Computed values

With PBEsol ΔSCF on r²SCAN+rVV10 geometries, we obtain for an N atom (in C4H14HfN3; bonded to 2 H and Hf; accepting an H bond from O) of the adsorbed product of the step O-Hf(C5H5)(NMe2)2* + NH3 → O-Hf(NH2)(NMe2)2* + CpH (earlier: HfCp(NMe2)3 binds at O-H and loses NMe2 as HNMe2) on (101) face of alpha-cristobalite SiO2 carrying 4.9 hydroxyls per square nanometre as single silanols (areal coverage of 0.61 per square nanometer) (remark: its lab check passed, but had no case like this; the product may have lower forms) a N 1s BE (vs. E_vac of the adsorbate-free surface, one-point calibration to experiment) of 403.46 eV.

With PBEsol ΔSCF on r²SCAN+rVV10 geometries, we obtain for a surface N atom (bonded to H and Si, and to Hf of the adsorbate; donating an H bond to N; level with the adsorbate-free surface's top heavy atom) beside the adsorbed product of the step N-Hf(C5H5)(NMe2)2* + NH3 → N-Hf(C5H5)(NH2)(NMe2)* + HNMe2 (earlier: HfCp(NMe2)3 binds at N-H and loses NMe2 as HNMe2) on Si3N4(0001) (β phase, NH2: 6.0 nm⁻², NH: 6.0 nm⁻²) (areal coverage of 0.67 per square nanometer) (remark: its lab check passed, but had no case like this; the product may have lower forms) a N 1s BE (vs. E_vac of the adsorbate-free surface, one-point calibration to experiment) of 400.48 eV and a N 1s core-level shift with respect to the substrate line of -0.08 eV.